DFT (r2SCAN) gives interstitial B in 4H-SiC (P63mc) (in the lowest form on its migration path) (remark: a rival form or path lies close; not checked against measurements) a relaxation volume in charge state +3 with the Fermi level at the valence band maximum of 1.9 Å3 and a relaxation volume of the defect with charge +3, electron chemical potential at the CBM of 3.0 Å3.